Simulation summary

| compound | case | functional | remark | result |
|---|---|---|---|---|
| β-Si₃N₄(0001) with 6.0 NH₂ and 6.0 NH per nm², following addition of 5.3 HCl per nm² | one impact of a neutral 50 eV Ar atom, normal incidence, aimed 0.1 Å from the highest Si atom, on a line passing 1.22 Å from H 4.1 Å above the top and 0.33 Å from H 3.1 Å above the top, slab at 0 K, at the moment of greatest force on the projectile | r2SCAN molecular dynamics | one trajectory, not a mean | force experienced by the projectile 27.9 eV/Å; instantaneous distance of the projectile from the nearest hydrogen atom 1.52 angstrom; depth of the projectile relative to the highest host atom (positive below, negative above) -4.26 angstrom |
| (100)-oriented Si slab with a 2×1 reconstruction and every dimer atom singly terminated by Br | one impact of a neutral 50 eV Ar atom, incident at 30° from the normal, on a line that passes 1.73 Å from Br 2.1 Å above the top and 1.54 Å from Si 1.2 Å below the top, slab at 0 K, at the moment of the greatest force on the projectile | r2SCAN molecular dynamics | one trajectory, not a mean | force experienced by the projectile 57.8 eV/Å; instantaneous distance of the projectile from the nearest silicon atom 1.43 angstrom; projectile's kinetic energy 9.96 eV |